DFT results

atomic Si adsorbed on Si-terminated tetragonal MoSi2(112) precovered with 12.1 O per nm², 1.24 nm² surface supercell
functional: rev-vdW-DF2
remark: the surface itself rearranges; the layer rearranges into a higher form than its reference, and a lower one may exist; the layer has a lower arrangement that the search missed; may include a further rebuilding of the surface
shortest bond from adsorbate Si to surface Si: 2.20 Å
shortest bond from adsorbate Si to surface Mo: 2.62 Å

SiH3SiHSiH3–TiSi2(131) adsorption system (Strukturbericht C54 substrate, Si/Ti termination, Miller indices in the a < b < c setting)
functional: rev-vdW-DF2
shortest bond from adsorbate Si to surface Si: 2.36 Å
shortest bond from adsorbate Si to surface Ti: 2.64 Å
shortest bond from adsorbate H to surface Ti: 1.84 Å
longest Si-H bond length within the adsorbate: 1.67 Å
longest Si-Si bond length within the adsorbate: 2.60 Å

adsorbed SiClF on Ni/Si-terminated NiSi(111)
functional: rev-vdW-DF2
remark: some starts fell apart, so it may be short-lived
shortest bond from adsorbate Si to surface Si: 2.37 Å
F-Si bond length within the adsorbate: 1.61 Å
Si-Cl bond length within the adsorbate: 2.08 Å

SiCl2CH3 adsorbed on Si-terminated tetragonal WSi2(112)
functional: rev-vdW-DF2
remark: some starts fell apart, so it may be short-lived
shortest bond from adsorbate Si to surface Si: 2.34 Å
C-H bond length within the adsorbate: 1.10 Å
C-Si bond length within the adsorbate: 1.86 Å
Si-Cl bond length within the adsorbate: 2.08 Å